| Crystal | Space group | Functional | Result |
|---|---|---|---|
| ZrCu4ZnAl2 intermetallic | No. 123 | r2SCAN | density 6.884 g/cm³; mean distance to the nearest neighbour 2.593 Å; lattice constant a 4.118 Å; lattice constant c 6.612 Å; mean distance from the Zr site to its 12 nearest neighbours 2.800 Å |
| TaAl2 intermetallic | No. 63 | r2SCAN | density 8.043 g/cm³; mean distance to the nearest neighbour 2.715 Å; lattice constant a 3.904 Å; lattice constant b 13.19 Å; lattice constant c 3.766 Å; mean distance from the Ta site to its 12 nearest neighbours 2.843 Å |